DFT results

Calculations on ZrBe2N2 (P-3m1, No. 164) with r²SCAN+rVV10 yield a density of 5.37 g/cc, a decomposition energy ΔEd (compound minus competing phases) of 181 meV per atom, a cohesive energy (E_coh) of 5.94 eV/atom and a density of states at the Fermi energy of 0.12 per eV per atom.